First-principles data

α-cristobalite SiO2(101) slab with single (Q3) silanols at a coverage of 4.9 nm⁻², C atom (in C4H11O3Si; bonded to 2 H, O and C; one of 2 alike) of the adsorbed product of the step O-Si(OEt)3* + H2O → O-Si(OH)(OEt)2* + EtOH (earlier: Si(OEt)4 binds at O-H and loses OEt as EtOH), surface coverage 0.61 nm⁻² | PBEsol ΔSCF on r2SCAN+rVV10 geometries (remark: its lab check passed, but had no case like this; the product may have lower forms) | C 1s BE (vs. E_vac of the adsorbate-free surface, one-point calibration to experiment): 292.12 eV